Calculated properties

PbZnO2 (P4mm) (-1.2% uniaxial strain along [110]) was studied in rev-vdW-DF2 (remark: doubtful), where its hole effective mass mh* harmonically averaged over directions equals 0.860 m_0.
Within GGA-PBEsol, Zn7S5Se2 (I-4m2) is found to have a hole effective mass mh* harmonically averaged over directions of 0.349 m_0.